DFT results

cubic SrY$_2$O$_4$ (#227) / HSE06 hybrid DFT / highest phonon frequency at q = 0 for the cell used in the calculation: 567.3 1/cm